Simulation summary

With r2SCAN, we obtain for hexagonal KAlPH (space group P6₃mc, no. 186) a m_e* (DOS) of 1.1 m₀, an effective density of states in the conduction band at room temperature of 2.8e+19 cm^-3, an energy of the next conduction band above the lowest one of 0.20 eV, a hole effective mass of 1.0 m₀, an effective hole mass for density of states calculations of 3.4 m₀ and an effective density of states for holes at room temperature of 1.6e+20 cm^-3. With r2SCAN, we obtain for La5Cu4Zn (space group P4/mmm) an optical dielectric constant (real part, 633 nm) of -2.2 and an Im(ε) at 633 nm of 17. Calculations on tetragonal Pt₃AuZn₂ (space group P4/mmm, no. 123) with r2SCAN yield a volume-specific absorption cross-section σ_abs/V of a small sphere in H₂O (400–700 nm) of 20 μm²/μm³ and a volume-specific absorption cross-section σ_abs/V of a small sphere in H₂O (700–1350 nm) of 5.4 μm²/μm³. Calculations on monoclinic Fr₂Cr₃Se₆ (space group C2/m, no. 12) with r²SCAN+rVV10 yield a V_zz(Fr) of -35.6 ×10²¹ V/m² and a (V_xx − V_yy)/V_zz at the Fr site of 0.00. Calculations on La3Mn2Sb3O14 (space group R-3m) with r²SCAN+U yield a magnitude of the Sb quadrupole coupling constant of 200 MHz and a frequency of the uppermost Sb NQR line of 60.1 MHz. Calculations on tetragonal Co₄Pd₃ (space group I4/mmm, no. 139) with r2SCAN yield a CIE L* of 88, an a* coordinate in CIELAB color space of 0.00, a yellowness (b*) of 8 and a CIELAB chroma of 8. Calculations on tetragonal RuPt₅ (space group P4/mmm, no. 123) with r2SCAN yield a V_zz(Ru) of -1.58 ×10²¹ V/m², a (V_xx − V_yy)/V_zz at the Ru site of 0.00, a magnitude of the Ru quadrupole coupling constant of 17.5 MHz and a frequency of the uppermost Ru NQR line of 5.26 MHz. With r²SCAN+U, we obtain for YAcPuO6 (space group P-31c) a total magnetic moment per atom of 0.22 Bohr magnetons per atom.